magnesium oxide (Fm3̄m), vacancy on the Mg sublattice (VMg), charge +2, spin 2, about D4h symmetry, nucleus: Mg with 6 O at 2.06 to 2.13 Å, 2.13 Å from the atom with the most spin, mean of 4 alike / HSE06 (remark: HSE06, which gave the structure, may spread the hole too far; the isotropic part lacks core polarization) / smallest-magnitude principal value of the ²⁵Mg hyperfine tensor 0.85 MHz / intermediate-magnitude principal value of the ²⁵Mg hyperfine tensor 0.93 MHz / principal value of A(²⁵Mg) with the greatest magnitude 1.07 MHz
methylated amorphous SiO₂ as a model for SiOCH, with 2.8 Si–CH₃ nm⁻² and 1.4 OH nm⁻², bis(cyclopentadienyl)ruthenium adsorbed on a full inhibitor layer of (dimethylamino)trimethylsilane (bound by SiMe3(NMe2) + H* → SiC3H9* + C2H7N; 0.7 per nm²), 1.45 nm² cell / ωB97M-V//r2SCAN+rVV10 (remark: not checked against measurements; one patch of a glass that a learned potential made; the slab may have a lower form) / E_ads of the molecule (negative = bound) -0.69 eV
gas-phase dipolar dissociation e⁻ + RhCl(CO) → RhCl⁻ + CO⁺ + e⁻ / r2SCAN-D4//ωB97X-D3(BJ) (remark: not checked against measurements; a ground state's spin is unsure) / thermochemical onset at 0 K 14.57 eV
O₂ interstitial in amorphous InGaZnO₄ with a low mass density of 5.24 g cm⁻³, at a site beside a void where it rests at charge 0 as a triplet O2 molecule, with O bonded to no metal, and O bonded to no metal, Fermi level at the conduction band minimum, against O2 gas / DD-PBE0 (remark: a learned potential made the glass; not checked against measurements, and a related check on crystals missed; without dispersion; one site in one model) / formation energy at charge 0 0.05 eV
dissociation of adsorbed CH₃C into CH₂C* and H* on Si-terminated TaSi₂(101̄2) / rev-vdW-DF2 (remark: this method missed its lab check) / activation barrier relative to the adsorbed reactant 0.84 eV
H-covered (0001) surface of 4H-SiC, neutral P atom on Si's site, 0.98 nm² cell / rev-vdW-DF2//r2SCAN+rVV10 (remark: r2SCAN+rVV10 missed its lab check) / segregation energy from the fifth atomic layer to the top atomic layer (negative if favourable) -0.20 eV / segregation energy from the fifth to the third atomic layer (negative if favorable) -0.05 eV / segregation energy from the fifth atomic layer to the top atomic layer, with that site's H gone to the gas as ½ H2 (negative if favourable) -1.20 eV
CH₂CCH₂ on Si-terminated tetragonal WSi₂(112) / detailed balance with unit sticking on rev-vdW-DF2 (remark: this method missed its lab check on binding energies) / base-10 logarithm of the desorption rate constant in s⁻¹ at 200 °C -2.8 / base-10 logarithm of the desorption rate constant in s⁻¹ at 300 °C 0.8 / base-10 logarithm of the desorption rate constant in s⁻¹ at 400 °C 3.3
pristine monoclinic HfO₂(001), F atom (bonded to Hf of the surface; accepting an H bond from O) of reacted HF (split into F (on Hf) and H (on O)), coverage 0.95 per nm² / r2SCAN on r2SCAN+rVV10 geometries (remark: the surface is metastable, as it has a lower form; other products may be lower) / atoms-in-molecules (AIM) charge on F in the ground state -0.74 e / Bader charge on F in the core-hole state, including the charge of the hole 0.03 e / extra electrons in the adsorbate's Bader volumes with the core hole relative to the ground state (overestimate of charge transfer) 0.23
c-boron nitride, Zn interstitial (Znᵢ) / DD-RSH-CAM (remark: a lower state may be missing; the guest may have taken a host atom's site; a further charge may be stable; this method missed its lab check) / minimum stable charge q_min -2 e
the gas-phase dissociation SnH3(NH2) → SnH3 + NH2 / B2GP-PLYP-D3(BJ)//ωB97X-D3(BJ) (remark: not checked against measurements) / D_0 3.11 eV
gaseous ScCl2(SMe), name: dichloro(methanethiolato)scandium / binary-encounter-Bethe (BEB) theory on Hartree-Fock orbitals with an ωB97M-V threshold (remark: not checked against measurements; Hartree-Fock's electronic state may differ from DFT's) / total ionization cross section at an incident electron energy of 10 eV 0.0913 Å² / total ionization cross section at an incident electron energy of 12 eV 0.627 Å² / total ionization cross section at an incident electron energy of 15 eV 2.56 Å² / total ionization cross section at an incident electron energy of 20 eV 6.49 Å² / total ionization cross section at an incident electron energy of 30 eV 11.4 Å² / total ionization cross section at an incident electron energy of 50 eV 15.2 Å²
In-Ga-Zn oxide (amorphous, 2:1:1 metal atomic ratio), Ga atom (bonded to 4 O; 2.91 Å from the defect) at an O vacancy (charge 0; the missing O was bonded to 1 In, 1 Ga and 1 Zn; nearest metals Zn at 1.5 Å, Ga at 1.7 Å, In at 2.1 Å, Ga at 2.9 Å and Zn at 3.5 Å) / LAK on r2SCAN geometries (remark: such values missed their lab check; a learned potential made the glass) / ⁷¹Ga C_Q 23.8 MHz
Ru(0001), with a quarter layer of O in hcp hollows (2×2), surface Ru atom (bonded to 9 Ru, and to Si of the adsorbate; 1.2 Å below the adsorbate-free surface's top heavy atom) beside reacted SiBr4 (split into Br2Si (on O and Ru) and 2 × Br (on Ru)), coverage 0.99 per nm² / r2SCAN+rVV10 (remark: other products may be lower) / min. Ru-Ru bond distance 2.57 angstrom / largest bond length d(Ru–Ru) 2.75 angstrom / Ru(surface)-Si(adsorbate) bond distance 2.38 angstrom
hexafluoroacetylacetone (enol) adsorbed on fluorinated wurtzite ZnO(10-10), with 11.9 F per nm², coverage 0.75 per nm², reacted: split into C5HO2F6 (on Zn) and H (on O), 1 O-H bond opened / r2SCAN+rVV10 (remark: not checked against measurements; the surface is metastable, as it has a lower form; other products may be lower) / adsorption energy of the reacted state relative to the gas-phase molecule (negative if exothermic) -1.44 eV
In-Ga-Zn oxide (amorphous, 2:1:2 metal atomic ratio), In atom (with a share of the trapped electrons; neighbours O at 2.16, 2.18, 2.32 and 2.36 Å; nearest metal In at 2.90 Å; 5.51 Å from the defect) at interstitial H (charge -1; as a hydroxyl; nearest metals In at 2.6 Å, In at 2.6 Å, Zn at 2.7 Å, Zn at 2.8 Å and Zn at 3.0 Å) / r2SCAN (remark: a learned potential made the glass; it may ionize in a larger cell; metals trap two of the electrons, and in HSE06 such forms are almost never as stable as charge +1; includes a lasting rearrangement of the glass) / s-electron gain inside the atomic sphere vs. the same atom with no defect 0.17
CH₃CH(CH₃)NCHCH adspecies on the Si termination of NiSi₂(111) / r2SCAN+rVV10//rev-vdW-DF2 (remark: the same calculation in rev-vdW-DF2 missed its lab check) / formation energy taking CH₄(g), NH₃(g) and H₂(g) as reference states 4.25 eV
4H-silicon carbide, Cu interstitial (Cuᵢ), 4H polytype, charge +1, no free-carrier scattering, 1e20 defects/cm³, averaged over directions / HSE06 (partly with r2SCAN force constants) + T-matrix and Boltzmann transport (remark: the same calculation in r2SCAN missed its lab check on dopants that give free carriers; the defect's scattering is probably a little low; from a small supercell, whose images affect the defect strongly) / 200 K lattice thermal conductivity 305 W/(m·K) / 400 K lattice thermal conductivity 143 W/(m·K) / 600 K lattice thermal conductivity 98.2 W/(m·K)
CH₃CH₂CH₂* on Al/Sc-terminated Al₃Sc(111) / rev-vdW-DF2 / shortest adsorbate-to-substrate C–Al bond distance 2.14 angstrom / shortest adsorbate-to-substrate C–Sc bond distance 2.43 angstrom / shortest adsorbate-to-substrate H–Sc bond distance 2.23 angstrom / intramolecular C–C bond length of the adsorbed species 1.53 angstrom
amorphous Si₃N₄ bearing 4.3 fluorine atoms and 4.3 NH groups per square nanometer, reaction HfCl4 → HfCl3* + Cl* (opening one of the surface's Si-N bonds), 1.16 nm² cell / HSE06-D3(BJ)//r2SCAN+rVV10 (remark: r2SCAN+rVV10 missed its lab check on barriers; its edge-sharing tetrahedra may be unusually reactive; one patch of a glass that a learned potential made; the saddle covers only part of the step; the slab has a lower form) / energy barrier with respect to the adsorbed state 1.28 eV / apparent barrier (transition state vs. separated reactants) 0.11 eV
amorphous ternary oxide containing gallium and zinc in a mole ratio of 1 to 5, 11 O atoms (those within 4 Å of the defect) at interstitial H (charge -1; as H on metal; nearest metals Zn at 1.6 Å, Zn at 1.8 Å, Zn at 2.6 Å, Ga at 2.9 Å and Zn at 3.2 Å) / r2SCAN (remark: not checked against measurements; a learned potential made the glass; usually not the lowest form at this charge; without the cell's charged background, about 0.2 eV higher per unit of positive charge) / average initial-state O 1s core-level binding energy shift relative to the same atoms in the defect-free structure -0.24 eV
wurtzite-type GaN with boron substituted on 16.7% of the cation sites, (0001) film at 0% biaxial strain, one quasi-random Ga40B8N48 cell / r2SCAN (remark: not checked against measurements; functionals disagree widely) / electromechanical coupling factor kt² 0.0 %
Si(001)-(2×1)-Cl surface with SB steps (rebonded), reaction SiH2(g) + Cl* → SiH2Cl* (insertion in a surface bond) at a surface Si atom that is rebonded to a step, 4.73 nm² cell / transition-state theory on HSE06-D3(BJ)//r2SCAN+rVV10 with a ωB97M-V cluster correction (remark: not checked against measurements; a higher saddle may lie on the way; a structure isn't fully relaxed) / decadic logarithm of the rate per available site in 1/s, from the gas phase over the barrier, at 1 Torr and 400 °C 4.8 / decadic logarithm of the rate per available site in 1/s, from the gas phase over the barrier, at 1 Torr and 600 °C 4.1 / decadic logarithm of the rate per available site in 1/s, from the gas phase over the barrier, at 1 Torr and 800 °C 3.8 / decadic logarithm of the rate per available site in 1/s, from the gas phase over the barrier, at 1 Torr and 1000 °C 3.6
surface reaction Al(CH₃)Cl_ads → Al(CH₃)_ads + Cl_ads on single-crystal Mo(111) / harmonic transition-state theory on optB88-vdW//rev-vdW-DF2 (remark: the same calculation in rev-vdW-DF2 missed its lab check on barriers) / log₁₀ of the forward rate constant k_f (s⁻¹) at 200 °C 10.8 / log₁₀ of the forward rate constant k_f (s⁻¹) at 300 °C 11.2 / log₁₀ of the forward rate constant k_f (s⁻¹) at 400 °C 11.4 / log10 of the reverse rate constant in s⁻¹ at 300 °C, per site at unit coverages 9.0
the gas-phase dissociative electron attachment e⁻ + LaMeCl2 → LaMeCl + Cl⁻ / ωB97M-V//ωB97X-D3(BJ) (remark: not checked against measurements) / thermochemical onset at 0 K 1.80 eV
PtAl (P2₁3), Cl interstitial (Clᵢ) / RPBE + defect scattering theory (remark: not checked against measurements; only the initial slope, as a whole at.% may add far less; a host atom left its site as it relaxed) / residual resistivity increase per at.% of defects, dilute limit 128 μΩ cm per at.%
SiH3OC(CH3)(CHC(CH3)(O)) adsorbed on Co/Si-terminated CoSi2(110) / rev-vdW-DF2 (remark: a lower, chelated state may have been missed; some starts fell apart, so it may be short-lived) / ΔE_ZPE,ads 0 eV / net QTAIM charge on the adsorbate -1.39 e / adsorption-induced work function change at a coverage of one adsorbate per 1.21 nm² -0.65 eV / highest harmonic wavenumber of the adsorbate 3042 1/cm
the fcc Ir(111) / 7 atomic planes of N-terminated WC-type TaN(0001) / fcc Ir(111) junction, listed from the bottom up, matched at 16:13:16 surface cells, strained by up to 1.8%, each crystal's close-packed rows turned from the last one's by 14° then 14°, the two leads twinned / PBEsol + Landauer transport (remark: the same calculation in r2SCAN missed its lab check on sharp joins of pure metals; an idealized interface) / resistance-area product 10.8 fΩ m² / average probability of electron reflection 95.4 % / area-normalised Landauer conductance, G/A 0.08820 ×10¹⁵ S/m²
gas-phase dissociative ionization e⁻ + Al(EtCp)Me2 → AlMe2 + EtCp⁺ + 2 e⁻ / r2SCAN-D4//ωB97X-D3(BJ) (remark: not checked against measurements; a ground state's spin is unsure) / thermochemical onset at 0 K 10.93 eV
the reaction CH3C(CH3)NCCH* → CH3C(CH2)NCCH* + H* on Co/Si-terminated CoSi(100) / harmonic transition-state theory on rev-vdW-DF2 (remark: this method missed its lab check on barriers) / log₁₀ of the forward rate constant k_f (s⁻¹) at 200 °C 9.0 / log₁₀ of the forward rate constant k_f (s⁻¹) at 300 °C 9.5 / log₁₀ of the forward rate constant k_f (s⁻¹) at 400 °C 9.8 / log10 of the reverse rate constant in s⁻¹ at 300 °C, per site at unit coverages 8.5 / log10 of the reaction probability per gas-surface collision at 300 °C 0.0
Hf(OMe)4 adsorbed on amorphous Si2N2O with 1.7 NH2, 3.4 OH and 3.4 NH per nm², coverage 0.85 per nm², intact / ωB97M-V//r2SCAN+rVV10 (remark: not checked against measurements; one small patch, and a learned potential made the glass; counts from the monomer, though the vapour can be largely dimers; the surface is metastable, as it has a lower form) / binding energy to the surface (negative if bound) -1.52 eV
gaseous SiH(OMe)2, name: hydridodimethoxosilicon / ωB97M-V//ωB97X-D3(BJ) / Si 3p character of the excess-electron orbital in the relaxed anion 54 % / Si 3s character of the excess-electron orbital in the relaxed anion 22 % / O 2p character of the excess-electron orbital in the relaxed anion 9 % / H 1s character of the excess-electron orbital in the relaxed anion 9 % / root-mean-square (RMS) radius of the orbital occupied by the extra electron in the geometry-optimized anion 1.8 angstrom
Ru(CO)₂⁺ + NH₃ dissociation channel of isolated Ru(CO)₂(NH₃)⁺ / ωB97M-V//ωB97X-D3(BJ) (remark: not checked against measurements; unsure, as CCSD(T) disagrees) / dissociation energy at 0 K 2.19 eV